MnFeCo4Ni8 (Cm) by MEAM (force field) → transverse speed of sound in a polycrystal 3.100 km/s, elastic Debye temperature 462.4 K
Hf2S2Se4Zr, neutral antisite S on the Se sublattice (next to 2 Hf and 1 Zr) in a sheet, 27-atom cell by rVV10 → ionization energy 5.91 eV
scandium niobium silicide Sc2NbSi2 (#127), (100) face, 13.7 Å film by hybrid DFT (HSE06) → density of states within about 0.2 eV of the Fermi level 0.672 states/eV per atom
europium carbide EuC2 (#139), (100) face, 7.6 Å film by hybrid DFT (HSE06) → work function 3.80 eV
SrAl (P63/mmc) by DFT (r2SCAN) → density of states within about 0.2 eV of the Fermi level 0.505 states/eV per atom
yttrium scandium indium nitride Y2ScInN4 (#12), substitutional Cd impurity at the In site, 1 in 4 by PET-MAD-S 1.6+D3(BJ) (machine-learned potential) → substitution energy 1.07 eV
wurtzite GaN (#186), substitutional Ca impurity at the Ga site, 1 in 18 by DFT (r2SCAN) → substitution energy 1.99 eV
Y3Sc2InN6 (P-3m1) by TPSSh → computed widest gap near the Fermi level 1.080 eV, computed gap between filled and empty levels 1.080 eV
intermetallic CaRhZn (#12), substitutional Ga impurity at the Zn site, 1 in 12 by r2SCAN+D3(BJ) (remark: doubtful: it includes the strain energy of another functional's geometry) → substitution energy -0.62 eV
intermetallic Rh2Co (10-10) (#164), 4.6 Å film by DFT-PBEsol → surface energy 2.73 J/m²
francium potassium iodide FrKI2 (#166), (10-10) face, 12.0 Å film by DFT-PBEsol → electron affinity 2.10 eV
AsIn6N2P3 (#8), substitutional Sb impurity at the As site, 1 in 4 by r2SCAN+D4 → substitution energy 0.57 eV